crystal & space group & system & functional & remark & result \\
\hline
Zr$_4$CN$_3$ & Pm$\bar{3}$m & - & LDA & - & density of states within about 0.2 eV of the Fermi level 0.292 states/eV per atom \\
HfSn$_2$ & P6$_2$22 & under biaxial strain of -1.2% in the (0001) plane & r2SCAN & - & calculated band gap 0.00 eV \\
KCuIn & F$\bar{4}$3m & lattice fixed to that of KPtIn & PBE & - & mean distance to the nearest neighbour 3.025 Å; mean distance from the Cu site to its 8 nearest neighbours 3.025 Å \\
LiCuO$_2$ & R$\bar{3}$m & - & PBEsol & not the ground state & net moment 0.49 μB per atom \\
Sc4InGaN6 & Cm & - & PET-OMAD-S (machine-learned potential) & - & energy of formation -1.36 eV per atom \\
PtInSn & Pmmn & - & PBEsol & - & density of states within about 0.4 eV of the Fermi level 0.335 states/eV per atom \\
Sc2Ge2Se5 & P-3m1 & - & vdW-DF-cx & doubtful: it includes the strain energy of another functional's geometry & energy of formation -1.10 eV per atom \\
rock-salt TiN & Fm-3m & - & PBE & - & density of states within about 0.2 eV of the Fermi level 0.421 states/eV per atom; mean Fermi velocity 7.095 10⁵ m/s \\
Al5InGa2Sb2As6 & Pm & - & PBE+rVV10L & - & hole mass (harmonic mean over directions) 0.291 m_e \\
Ca$_2$Hg$_2$CTe & P$\bar{6}$ & lattice fixed to that of Ca$_2$Hg$_2$CSe & PBE & - & mean distance to the nearest neighbour 2.796 Å; mean distance from the Te site to its 9 nearest neighbours 3.143 Å \\
Zn$_2$SbBr & R$\bar{3}$m & - & MACE-MPA-0 (machine-learned potential) & - & energy of formation -0.19 eV per atom \\
TiIrO$_3$ & R3c & under an applied pressure of 5 GPa & PET-OMat-S (machine-learned potential) & - & volume 10.7 Å³ per atom \\